With GGA-PBE, we obtain for InGa2AlO6 in R3 (+1.5% biaxial strain in the (0001) plane) a strain component in the direction normal to (0001) of -1.009 %.
Calculations on hexagonal Rb3Sb in P63/mmc (+1.2% biaxial strain in the (0001) plane) with GGA-PBEsol yield a strain component in the direction normal to (0001) of -0.332 %.
Calculations on Cd3HgS2Se2 in P3m1 ((0001) biaxial strain, ε = +2%) with GGA-PBEsol yield a strain component in the direction normal to (0001) of -1.834 %.
With GGA-PBEsol, we obtain for AlCo4Fe2In in R-3m ((0001) biaxial strain, ε = +2.4%) a strain component in the direction normal to (0001) of -1.492 %.
Calculations on GeSb2SeTe3 in R3m ((0001) biaxial strain, ε = -1.6%) with rev-vdW-DF2 yield a strain component in the direction normal to (0001) of 1.857 %.
With r²SCAN, we obtain for Ba2STe in R-3m ((0001) biaxial strain, ε = +0.75%) a strain component in the direction normal to (0001) of -0.703 %.
With GGA-PBE, we obtain for SnSi4C5 in R3m (+1% biaxial strain in the (0001) plane) a strain component in the direction normal to (0001) of -0.230 %.
With GGA-PBE, we obtain for Cd3MgO8Zn4 in P3m1 ((0001) biaxial strain, ε = +2.25%) a strain component in the direction normal to (0001) of -2.082 %.